NiAl (Pm-3m), He trapped at a vacancy of Ni
functional: RPBE on rescaled r2SCAN geometries
remark: not checked against measurements
log10 of the vacancy concentration per host atom required to trap 50% of the He at 100 °C: -38.7
log10 of the vacancy concentration per host atom required to trap 50% of the He at 400 °C: -21.1
log10 of the vacancy concentration per host atom required to trap 50% of the He at 800 °C: -12.9

monoclinic zirconium(IV) oxide (P2$_{1}$/c), H–Al defect pair (H$_{\mathrm{i}}$–Al$_{\mathrm{Zr}}$), charge -1, spin 1/2, about C1 symmetry, nucleus: Zr with 7 O at 2.05 to 2.30 Å, 5.79 Å from the atom with the most spin
functional: DD-PBE0 on HSE06 geometries
remark: not checked against measurements; this charge is never the stable one
quadrupolar coupling constant of ⁹¹Zr: -24.8 MHz

α-cristobalite SiO2(101) with 4.9 single silanols per nm², surface O atom (bonded to Si, and to Si of the adsorbate; 0.3 Å below the adsorbate-free surface's top heavy atom) beside the adsorbed product of the step O-SiHMe(OEt)* + O3 → O-SiH(OEt)(OOOMe)* (earlier: SiHMe(OEt)2 binds at O-H and loses OEt as EtOH), coverage 0.61 per nm²
functional: r2SCAN ΔSCF on r2SCAN+rVV10 geometries
remark: its lab check passed, but had no case like this; the product may have lower forms
O 1s binding energy (referenced to the vacuum level of the adsorbate-free surface, calibrated to one measured line): 538.01 eV
O 1s relative binding energy (substrate line set to zero): 0.04 eV
O 1s initial-state shift vs. the substrate line: 0.02 eV
final-state component of the O 1s CLS (referenced to the substrate line): 0.02 eV

ferroelectric LiTaO3 (R3c), Nb on Ta's site
functional: HSE06
minimum Nb–O interatomic distance in charge state -2: 2.03 angstrom
Δr(Nb) from the lattice site, q = -2: 0.08 angstrom

amorphous Si$_{3}$N$_{4}$ slab bearing 4.3 NH$_{2}$ and 4.3 NH per square nanometer of surface, band of the Si-N stretch of NH2 bonded to Si (2 modes per cell) at the reacting site after the step N-H* + Hf(NMe2)4 → N-Hf(NMe2)3* + HNMe2, 1.2 nm² cell
functional: rev-vdW-DF2
remark: one small patch, and a learned potential made the glass; the product may have lower forms
average length of the bonds undergoing the stretching vibration: 1.736 angstrom

Si-C bond breaking by aqueous F⁻ etchant on SiC or SiCO (both represented by the SiF$_{3}$-CH$_{2}$Si(OH)$_{3}$ cluster), 3 further explicit waters, etchant at 1 mol/L, associative path
functional: PBE0-D3(BJ)/SMD//B3LYP-D4
remark: this method missed its lab check
relative Gibbs energy of the post-reaction complex (25 °C, separated reactants as zero): -101.2 kJ/mol

clean (111)A surface of InP with 2×2 reconstruction, neutral Sb atom on P's site, 1.80 nm² cell
functional: RPBE//r2SCAN+rVV10
remark: r2SCAN+rVV10 missed its lab check
layer-6-to-layer-2 fourfold-site segregation energy, negative if favourable: -0.26 eV
ΔE$_{seg}$(6→2, 3-fold site), negative = favourable: -0.67 eV
energy of the atom in the fourth layer relative to the sixth layer: -0.13 eV

the gas-phase silylation Pt(CH3)2(CO)2 + Si2H6 → Pt(SiH3)(CH3)(CO)2 + SiH3CH3
functional: ωB97X-D3(BJ)
molar entropy of the transition structure for elementary step 1 of 2 on the singlet PES relative to the separated reactants (298 K, 1 bar): -180.4 J/(mol K)
change in zero-point energy from the free reactants to the transition state of step 1 of 2 on the singlet surface: 8.7 kJ/mol

hydroxyl-covered monoclinic HfO$_{2}$(-111) with OH densities of 2.3 nm⁻² (terminal) and 2.3 nm⁻² (bridging), C atom (bonded to H, 2 C and Hf; one of 10 alike) of intact adsorbed HfCp2Cl2, coverage 0.76 per nm²
functional: HSE06 ΔSCF on r2SCAN+rVV10 geometries
remark: its lab check passed, but had no case like this
C 1s binding energy (referenced to the vacuum level of the adsorbate-free surface, calibrated to one measured line): 289.70 eV

Si dangling bond bonded to two Si atoms and one Ge atom near the interface of a HfO$_{2}$/SiO$_{2}$ gate stack on strained Si$_{0.75}$Ge$_{0.25}$(001), Si$_{0.75}$Ge$_{0.25}$ at the in-plane lattice constant of Si, 0.4 Å into the Si0.75Ge0.25 from interface 1, the upper (001) face of Si0.75Ge0.25 against SiO2, total charge -1, reaction: Si-H + H in a bond of the channel → bare Si + H2
functional: r2SCAN + transition-state theory with a kT/h prefactor
remark: one path at one site in one model; the bonds that change differ from those named; the same calculation in HSE06 missed its lab check
base-10 logarithm of the zero-point-corrected forward rate in s⁻¹ at 125 °C: 2.3
base-10 logarithm of the zero-point-corrected forward rate in s⁻¹ at 400 °C: 6.9
log10 of the backward rate constant in s⁻¹, including ZPE correction, at 125 °C: -2.1
log10 of the backward rate constant in s⁻¹, including ZPE correction, at 400 °C: 4.2

hydroxylated (0001) slab of wurtzite ZnO (bridging OH: 5.6 nm⁻²), C atom (bonded to O and 2 C, and to O of the surface) of intact adsorbed hexafluoroacetylacetone (enol), coverage 0.92 per nm²
functional: HSE06 ΔSCF on r2SCAN+rVV10 geometries
remark: its lab check passed, but had no case like this; the slab has an unscreened polarization field; the slab's own field lowers the top's lines by roughly 0.2 eV against the substrate's; a bond of the surface opens
C 1s binding energy (referenced to the vacuum level of the adsorbate-free surface, calibrated to one measured line): 291.67 eV

H-terminated Si(110) (apart from the reaction site), band of the bend of SiH bonded to Ge and two Si (2 modes per cell) beside the reacting site before the step SiH3CH3(g) → SiH2CH3* + H* (at two bonded surface atoms (bare Ge and bare Ge)), 1.3 nm² cell
functional: rev-vdW-DF2
remark: not checked against measurements
IR band intensity per simulation cell (electric field along the surface normal): 1.3 km/mol